[PBEsol + non-self-consistent spin-orbit coupling on rescaled r²SCAN geometries] molybdenum disilicide (space group No. 139), unsupported 3.13-nm-thick nanosheet with (001) faces, made, atomic layers: 24, termination: Si on Mo (both faces), unrelaxed first interlayer spacing: 1.29 Å, temperature: 300 K, current direction: [110] (remark: not checked against measurements): Sharvin conductance per width G_Sh/W at a Fermi-level offset of -0.2 eV = 7.72 G₀/nm, Sharvin conductance per width G_Sh/W at a Fermi-level offset of -0.1 eV = 6.19 G₀/nm, Sharvin conductance per width G_Sh/W at a Fermi-level offset of +0.1 eV = 8.75 G₀/nm, Sharvin conductance per width G_Sh/W at a Fermi-level offset of +0.2 eV = 9.91 G₀/nm
[DFT-r2SCAN] ruthenium aluminide (space group No. 221), unsupported 1.05-nm-thick nanosheet with (110) faces, made, slab of 5 atomic layers, ordered F adlayer (7.9 atoms/nm²) on the top surface, 300 K, transport along [001] (remark: not checked against measurements; magnetic here, unlike the bulk, perhaps spuriously; functionals differ widely on its moments): Sharvin conductance per width G_Sh/W at a Fermi-level offset of -0.2 eV = 16.6 G₀/nm, Sharvin conductance per width G_Sh/W at a Fermi-level offset of -0.1 eV = 15.1 G₀/nm, Sharvin conductance per width G_Sh/W at a Fermi-level offset of +0.1 eV = 13.2 G₀/nm, Sharvin conductance per width G_Sh/W at a Fermi-level offset of +0.2 eV = 11.7 G₀/nm
[PBEsol on rescaled r²SCAN geometries] Mo (space group Im-3m), free-standing 1.73 nm thick (100) film, 11 atomic layers, 300 K, current along [001] (remark: not checked against measurements): conductance per unit width in the ballistic limit = 20.6 G₀/nm, area-specific ballistic conductance G_bal/A = 0.926 ×10¹⁵ S/m², ballistic conductance per area normalized to the bulk value = 0.705, σ/σ_bulk in the constant relaxation time approximation with τ = τ_bulk = 0.420
[DFT-r2SCAN] platinum silicide (space group No. 62), unsupported 1.08-nm-thick nanosheet with (010) faces, made, at 300 K, for charge transport in the [100] direction in a slab of 6 atomic planes (remark: not checked against measurements): conductance per unit width in the ballistic limit = 5.78 G₀/nm, area-specific ballistic conductance G_bal/A = 0.413 ×10¹⁵ S/m², ballistic conductance per area normalized to the bulk value = 0.905, σ/σ_bulk in the constant relaxation time approximation with τ = τ_bulk = 0.563
[RPBE on rescaled PBEsol geometries] CoAl (space group Pm-3m), free-standing 0.8 nm thick (110) film, 4 atomic layers, 300 K, current along [1-10] (remark: not checked against measurements): conductance per unit width in the ballistic limit = 5.76 G₀/nm, area-specific ballistic conductance G_bal/A = 0.549 ×10¹⁵ S/m², ballistic conductance per area normalized to the bulk value = 1.31, σ/σ_bulk in the constant relaxation time approximation with τ = τ_bulk = 0.916
[DFT-r2SCAN] scandium trialuminide (space group No. 221), unsupported 1.18-nm-thick nanosheet with (111) faces, made, slab of 5 atomic layers, ordered H adlayer (3.5 atoms/nm²) on the top surface, 300 K, transport along [1-21] (remark: not checked against measurements): Sharvin conductance per width G_Sh/W at a Fermi-level offset of -0.2 eV = 5.52 G₀/nm, Sharvin conductance per width G_Sh/W at a Fermi-level offset of -0.1 eV = 4.72 G₀/nm, Sharvin conductance per width G_Sh/W at a Fermi-level offset of +0.1 eV = 5.42 G₀/nm, Sharvin conductance per width G_Sh/W at a Fermi-level offset of +0.2 eV = 5.40 G₀/nm
[RPBE on rescaled r²SCAN geometries] molybdenum phosphide (space group No. 187), unsupported 0.65-nm-thick nanosheet with (11-20) faces, made, at 300 K, for charge transport in the [1-100] direction in a slab of 4 atomic planes (remark: not checked against measurements): conductance per unit width in the ballistic limit = 3.04 G₀/nm, area-specific ballistic conductance G_bal/A = 0.362 ×10¹⁵ S/m², ballistic conductance per area normalized to the bulk value = 0.606, σ/σ_bulk in the constant relaxation time approximation with τ = τ_bulk = 0.218
[DFT-r2SCAN] metallic rhodium (space group No. 225), unsupported 1.21-nm-thick nanosheet with (110) faces, made, slab of 9 atomic layers, ordered O adlayer (9.8 atoms/nm²) on the top surface, 300 K, transport along [1-10] (remark: not checked against measurements; magnetic here, unlike the bulk, perhaps spuriously; functionals differ widely on its moments; another spin state competes): Sharvin conductance per width G_Sh/W at a Fermi-level offset of -0.2 eV = 23.4 G₀/nm, Sharvin conductance per width G_Sh/W at a Fermi-level offset of -0.1 eV = 23.9 G₀/nm, Sharvin conductance per width G_Sh/W at a Fermi-level offset of +0.1 eV = 23.4 G₀/nm, Sharvin conductance per width G_Sh/W at a Fermi-level offset of +0.2 eV = 22.6 G₀/nm
[PBEsol on rescaled r²SCAN geometries] IrAl (space group Pm-3m), free-standing 0.78 nm thick (111) film, 9 atomic layers, both faces Al-terminated, 300 K, current along [1-21] (remark: not checked against measurements): conductance per unit width in the ballistic limit = 6.00 G₀/nm, area-specific ballistic conductance G_bal/A = 0.598 ×10¹⁵ S/m², ballistic conductance per area normalized to the bulk value = 1.84, σ/σ_bulk in the constant relaxation time approximation with τ = τ_bulk = 1.59
[PBEsol on rescaled r²SCAN geometries] Mo3Si (space group Pm-3n), free-standing 0.67 nm thick (100) film, 5 atomic layers, both faces Mo/Si-terminated, 300 K, current along the more conductive in-plane <100> axis (remark: not checked against measurements): Sharvin conductance per width G_Sh/W at a Fermi-level offset of -0.2 eV = 7.17 G₀/nm, Sharvin conductance per width G_Sh/W at a Fermi-level offset of -0.1 eV = 9.64 G₀/nm, Sharvin conductance per width G_Sh/W at a Fermi-level offset of +0.1 eV = 8.07 G₀/nm, Sharvin conductance per width G_Sh/W at a Fermi-level offset of +0.2 eV = 8.31 G₀/nm
[PBEsol + non-self-consistent spin-orbit coupling on rescaled r²SCAN geometries] TaSi2 (space group P6222), free-standing 0.44 nm thick (0001) film, 2 atomic layers, 300 K, current along [11-20] (remark: not checked against measurements): Sharvin conductance per width G_Sh/W at a Fermi-level offset of -0.2 eV = 3.35 G₀/nm, Sharvin conductance per width G_Sh/W at a Fermi-level offset of -0.1 eV = 3.45 G₀/nm, Sharvin conductance per width G_Sh/W at a Fermi-level offset of +0.1 eV = 3.40 G₀/nm, Sharvin conductance per width G_Sh/W at a Fermi-level offset of +0.2 eV = 3.03 G₀/nm
[DFT-PBEsol] Co (space group Fm-3m), free-standing 0.73 nm thick (110) film, 6 atomic layers, 300 K, current along [1-10] (remark: not checked against measurements): conductance per unit width in the ballistic limit = 12.8 G₀/nm, area-specific ballistic conductance G_bal/A = 1.35 ×10¹⁵ S/m², ballistic conductance per area normalized to the bulk value = 0.813, σ/σ_bulk in the constant relaxation time approximation with τ = τ_bulk = 0.819, relative contribution of the majority spin channel to the total ballistic conductance = 40 %
[RPBE on rescaled PBEsol geometries] platinum (space group No. 225), unsupported 4.07-nm-thick nanosheet with (111) faces, made, at 300 K, for charge transport in the [1-21] direction in a slab of 18 atomic planes (remark: not checked against measurements): Sharvin conductance per width G_Sh/W at a Fermi-level offset of -0.2 eV = 92.6 G₀/nm, Sharvin conductance per width G_Sh/W at a Fermi-level offset of -0.1 eV = 97.1 G₀/nm, Sharvin conductance per width G_Sh/W at a Fermi-level offset of +0.1 eV = 75.5 G₀/nm, Sharvin conductance per width G_Sh/W at a Fermi-level offset of +0.2 eV = 62.6 G₀/nm
[PBEsol on rescaled r²SCAN geometries] niobium arsenide (space group No. 109), unsupported 1.21-nm-thick nanosheet with (100) faces, made, at 300 K, for charge transport in the [010] direction in a slab of 7 atomic planes (remark: not checked against measurements; functionals differ widely on its moments): Sharvin conductance per width G_Sh/W at a Fermi-level offset of -0.2 eV = 5.14 G₀/nm, Sharvin conductance per width G_Sh/W at a Fermi-level offset of -0.1 eV = 5.79 G₀/nm, Sharvin conductance per width G_Sh/W at a Fermi-level offset of +0.1 eV = 3.06 G₀/nm, Sharvin conductance per width G_Sh/W at a Fermi-level offset of +0.2 eV = 2.95 G₀/nm
[RPBE on rescaled r²SCAN geometries] copper dialuminide (space group No. 140), unsupported 0.57-nm-thick nanosheet with (110) faces, made, 5 atomic layers, Al termination on both faces, as-cut d_12 = 1.35 Å to the subsurface Al layer, ordered H overlayer on the top face, coverage 4.9 atoms nm⁻², T = 300 K, I ∥ [1-1-1] (remark: not checked against measurements): conductance per unit width in the ballistic limit = 6.26 G₀/nm, area-specific ballistic conductance G_bal/A = 0.841 ×10¹⁵ S/m², ballistic conductance per area normalized to the bulk value = 0.866, σ/σ_bulk in the constant relaxation time approximation with τ = τ_bulk = 0.548, ballistic conductance ratio G/G_clean (same crystallographic direction) = 0.803
[PBEsol on rescaled r²SCAN geometries] CoSi (space group P213), free-standing 0.62 nm thick (110) film, 12 atomic layers, both faces Si-terminated and cut 0.58 Å above the next Co/Si layer, 300 K, current along [1-10] (remark: not checked against measurements; functionals differ widely on its moments): Sharvin conductance per width G_Sh/W at a Fermi-level offset of -0.2 eV = 1.21 G₀/nm, Sharvin conductance per width G_Sh/W at a Fermi-level offset of -0.1 eV = 2.42 G₀/nm, Sharvin conductance per width G_Sh/W at a Fermi-level offset of +0.1 eV = 3.47 G₀/nm, Sharvin conductance per width G_Sh/W at a Fermi-level offset of +0.2 eV = 3.78 G₀/nm
[RPBE on rescaled r²SCAN geometries] ruthenium metal (space group No. 194), unsupported 0.7-nm-thick nanosheet with (10-10) faces, made, atomic layers: 6, termination: Ru on both faces, cut 0.78 Å above the adjacent layer, top-face adsorbate: ordered F, 8.7 at./nm², temperature: 300 K, transport direction: [1-210] (remark: not checked against measurements; functionals differ widely on its moments): Sharvin conductance per width G_Sh/W at a Fermi-level offset of -0.2 eV = 12.1 G₀/nm, Sharvin conductance per width G_Sh/W at a Fermi-level offset of -0.1 eV = 12.3 G₀/nm, Sharvin conductance per width G_Sh/W at a Fermi-level offset of +0.1 eV = 12.5 G₀/nm, Sharvin conductance per width G_Sh/W at a Fermi-level offset of +0.2 eV = 11.3 G₀/nm
[RPBE on rescaled r²SCAN geometries] RhAl (space group Pm-3m), free-standing 1.12 nm thick (111) film, 13 atomic layers, both faces Al-terminated, 300 K, current along [1-21] (remark: not checked against measurements): conductance per unit width in the ballistic limit = 8.34 G₀/nm, area-specific ballistic conductance G_bal/A = 0.570 ×10¹⁵ S/m², ballistic conductance per area normalized to the bulk value = 1.31, σ/σ_bulk in the constant relaxation time approximation with τ = τ_bulk = 0.906
[DFT-r2SCAN] copper (space group No. 225), unsupported 1.14-nm-thick nanosheet with (110) faces, made, at 300 K, for charge transport in the [1-10] direction in a slab of 9 atomic planes (remark: not checked against measurements): Sharvin conductance per width G_Sh/W at a Fermi-level offset of -0.2 eV = 17.2 G₀/nm, Sharvin conductance per width G_Sh/W at a Fermi-level offset of -0.1 eV = 17.5 G₀/nm, Sharvin conductance per width G_Sh/W at a Fermi-level offset of +0.1 eV = 17.0 G₀/nm, Sharvin conductance per width G_Sh/W at a Fermi-level offset of +0.2 eV = 17.1 G₀/nm
[RPBE on rescaled r²SCAN geometries] PtAl (space group No. 198), unsupported 0.84-nm-thick nanosheet with (111) faces, made, asymmetric slab of 12 atomic layers, Pt-terminated top surface cut 0.87 Å above the next Al layer, T = 300 K, transport along [10-1] (remark: not checked against measurements): conductance per unit width in the ballistic limit = 3.39 G₀/nm, area-specific ballistic conductance G_bal/A = 0.307 ×10¹⁵ S/m², ballistic conductance per area normalized to the bulk value = 1.36, σ/σ_bulk in the constant relaxation time approximation with τ = τ_bulk = 0.729
[RPBE on rescaled r²SCAN geometries] aluminum (space group No. 225), unsupported 0.69-nm-thick nanosheet with (111) faces, made, at 300 K, for charge transport in the [10-1] direction in a slab of 3 atomic planes (remark: not checked against measurements): conductance per unit width in the ballistic limit = 10.7 G₀/nm, area-specific ballistic conductance G_bal/A = 1.18 ×10¹⁵ S/m², ballistic conductance per area normalized to the bulk value = 0.818, σ/σ_bulk in the constant relaxation time approximation with τ = τ_bulk = 0.686
[DFT-r2SCAN] TiSi2 (space group Fddd), free-standing 0.85 nm thick (001) film, with a the shortest axis and c the longest, 4 atomic layers, 300 K, current along [100] (remark: not checked against measurements): Sharvin conductance per width G_Sh/W at a Fermi-level offset of -0.2 eV = 5.76 G₀/nm, Sharvin conductance per width G_Sh/W at a Fermi-level offset of -0.1 eV = 6.18 G₀/nm, Sharvin conductance per width G_Sh/W at a Fermi-level offset of +0.1 eV = 8.65 G₀/nm, Sharvin conductance per width G_Sh/W at a Fermi-level offset of +0.2 eV = 9.30 G₀/nm
[DFT-r2SCAN] cobalt disilicide (space group No. 225), unsupported 1.74-nm-thick nanosheet with (111) faces, made, 17 atomic layers, symmetric Si termination, as-cut d_12 = 1.53 Å to the subsurface Si layer, T = 300 K, I ∥ [1-21] (remark: not checked against measurements): Sharvin conductance per width G_Sh/W at a Fermi-level offset of -0.2 eV = 17.9 G₀/nm, Sharvin conductance per width G_Sh/W at a Fermi-level offset of -0.1 eV = 16.3 G₀/nm, Sharvin conductance per width G_Sh/W at a Fermi-level offset of +0.1 eV = 15.9 G₀/nm, Sharvin conductance per width G_Sh/W at a Fermi-level offset of +0.2 eV = 15.1 G₀/nm
[RPBE on rescaled r²SCAN geometries] Nb (space group Im-3m), free-standing 1.15 nm thick (111) film, 12 atomic layers, 300 K, current along [1-21] (remark: not checked against measurements; functionals differ widely on its moments): Sharvin conductance per width G_Sh/W at a Fermi-level offset of -0.2 eV = 11.9 G₀/nm, Sharvin conductance per width G_Sh/W at a Fermi-level offset of -0.1 eV = 7.15 G₀/nm, Sharvin conductance per width G_Sh/W at a Fermi-level offset of +0.1 eV = 7.36 G₀/nm, Sharvin conductance per width G_Sh/W at a Fermi-level offset of +0.2 eV = 8.37 G₀/nm